Computed values

Bi3Gd2K15 (P-3m1)
functional: r²SCAN
density: 1.96 g/cm³
E_compound − E_competing phases: 99 meV/atom
cohesive energy per atom: 1.61 eV/atom
D(E_F): 0.64 per eV per atom

CoS (F-43m)
functional: r2SCAN+rVV10
density: 4.34 g/cm³
cohesive energy per atom: 4.53 eV/atom
expt.: CoS (P63/mmc): cohesive energy 805 kJ/mol (heats of formation); CoS (amorphous): density 5.45 g/cm³